Computed values

| Crystal | Symmetry | Method | Result |
|---|---|---|---|
| scandium orthoniobate (ScNbO4) | Cmmm, No. 65 | r2SCAN shifted to the HSE06 gap | refractive index at 589 nm (along a) 2.39; refractive index at 589 nm (along b) 2.08; refractive index at 589 nm (along c) 2.35 |
| Mn2P5O16 | P2/c | r2SCAN+U shifted to the HSE06 gap | refractive index at 589 nm 1.70; birefringence at long wavelengths 4.061; birefringence at 589 nm 0.495; onset of direct absorption at 1 per μm 0.29 eV; calculated onset above band gap 0.00 eV; onset of direct absorption at 10 per μm 0.38 eV |
| AcH2I | P-3m1, No. 164 | r2SCAN+rVV10 shifted to the HSE06 gap | refractive index at 589 nm (across c) 2.26; refractive index at 589 nm (along c) 2.25 |
| Li3CeBr6 | C2, No. 5 | r2SCAN+U shifted to the HSE06 gap | refractive index at 589 nm (nearly perpendicular to the ab plane) 1.71; refractive index at 589 nm (at 10° from a) 1.73; refractive index at 589 nm (along b) 1.74 |
| ZnBeS2 | Pmn21 | r2SCAN shifted to the HSE06 gap | refractive index at 589 nm (along a) 2.32; refractive index at 589 nm (along b) 2.35; refractive index at 589 nm (along c) 2.33 |
| ordered FrBr0.5Cl3.5 | I4/mmm, No. 139 | r2SCAN+rVV10 shifted to the HSE06 gap | refractive index at 589 nm (across c) 2.59; refractive index at 589 nm (along c) 2.26 |
| LiTlZnS2 | I-4m2, No. 119 | r2SCAN shifted to the HSE06 gap | refractive index at 589 nm (across c) 2.68; refractive index at 589 nm (along c) 2.69 |
| sodium beryllium borate fluoride (NaBe2(BO3)F2) | C2, No. 5 | r2SCAN shifted to the HSE06 gap | refractive index at 589 nm (nearly perpendicular to the bc plane) 1.42; refractive index at 589 nm (along b) 1.47; refractive index at 589 nm (at 3° from c) 1.48 |